formula & space group & case & theory & remark & result \\
\hline
potassium magnesium cobalt hydride K2MgCoH6 & P-3m1, trigonal & (11-20) surface, 5.7 Å thick layer & DFT-LDA & doubtful: it includes the strain energy of another functional's geometry & surface formation energy 0.3 J/m^2 \\
Sc2NiAs & Amm2 & (010) surface, 7.3 Å film & GGA-PBEsol & - & surface formation energy 1.7 J/m^2 \\
intermetallic TiVMoCo & P4mm, tetragonal & substitutional iron on the cobalt site, 1 in every 8 substituted & r²SCAN & doubtful & unit-cell edge length a 3.048 angstrom; lattice parameter c 5.989 angstrom; average distance from the impurity site to the 14 nearest atoms 2.786 angstrom; volumetric strain based on volume per atom 1.573 % \\
intermetallic Be17Zr2 & R-3m, rhombohedral & neutral zirconium vacancy, Be-rich limit, 38-atom supercell & GGA-PBEsol & - & formation energy E_f 2.7 eV \\
TiS2 & I41/amd & Sn substituting for Ti, 1 in 8 & SevenNet-0+D3(BJ) (machine-learned potential) & - & ΔE_sub 2.6 eV \\
intermetallic Y3Co2Al9 & Immm, orthorhombic & neutral aluminum vacancy (10-fold site), 28-site supercell, all Δμ = 0 relative to the elemental phases & r²SCAN & - & formation energy E_f 2.0 eV \\
strontium gallium silicide SrGaSi & P-6m2, hexagonal & (11-20) surface, 22.9 Å thick layer & GGA-PBEsol & - & vacuum work function 3.8 eV \\
intermetallic CoPd2 & C2/m, monoclinic & (001) surface, 17.8 Å thick layer & vdW-DF2 & - & vacuum work function 5.0 eV \\
wurtzite-stannite Cu2HgS4Si & - & substitutional chromium on the silicon site, 1 in every 4 substituted & GW (G₀W₀@r2SCAN) & - & calculated largest gap near EF 0.915 eV; calculated energy gap between occupied and unoccupied states 0.915 eV \\
CaFHO & Pmn21, orthorhombic & - & GGA-PBEsol & - & V/N 12 A^3/atom \\
intermetallic TiTa2Ru4Al & R-3m, rhombohedral & (11-20) surface, 6.5 Å thick layer & WC & - & vacuum work function 4.4 eV \\
strontium zinc mercury oxide Sr4ZnHg3O8 & R-3m, rhombohedral & - & r²SCAN & - & calculated band gap 2.7 eV \\